Formula, Symmetry, Case, experiment, Functional, Remark, Result
TiSnS4, P2/m, -, -, LDA, doubtful: it includes the strain energy of another functional's geometry, formation energy -0.91 eV atom⁻¹
C1 Ge2 Si2 Sn1, "I4̄m2, no. 119", -, -, WC, doubtful, "near-Fermi-level density of states (DOS, window half-width ≈ 0.2 eV) 0.314 states/eV per atom"
galena (PbS), -, -, formation enthalpy = -100.4 kJ/mol (298 K), r²SCAN, doubtful: it includes the strain energy of another functional's geometry, formation energy -0.70 eV atom⁻¹
Au2ClBr, I41md, "neutral Au-on-Cl antisite, under -2.4% of biaxial strain in the (001) plane, 32-atom cell", -, PBE, -, theoretical maximum bandgap in the neighbourhood of the Fermi energy 1.665 eV; theoretical electronic gap between occupied and empty levels 1.665 eV
tantalum sulfide TaS₂, -, "P_{S} in a sheet, on 1 of 24 sublattice sites", -, r²SCAN, -, "near-Fermi-level density of states (DOS, window half-width ≈ 0.4 eV) 0.436 states/eV per atom"
ilmenite NiTiO₃, -, "(0001) slab, 18.4 Å slab", -, PBEsol+U, -, electron affinity (EA) 6.67 eV
ordered PbTe₀.₇₅S₀.₂₅, "Pm3̄m, no. 221", -, -, LDA, -, volume 30.6 Å³/atom
ordered Ga₀.₂₅Al₀.₇₅N, "P3m1, no. 156", -, -, PET-MAD-S 1.6+D3(BJ) (machine-learned potential), -, formation energy -1.45 eV atom⁻¹